First-principles data

compound, system, functional, remark, ¹⁷O C_Q [MHz]
amorphous InGaZnO4 of low density (5.53 g/cm³), "O atom (bonded to 2 Ga and 1 Zn; 3.21 Å from the defect) at an O vacancy (charge 0; the missing O was bonded to 1 In and 2 Ga; nearest metals Ga at 1.5 Å, In at 1.7 Å, Ga at 2.5 Å, Zn at 3.3 Å and In at 3.4 Å)", LAK on r2SCAN geometries, such values missed their lab check; a learned potential made the glass, 5.63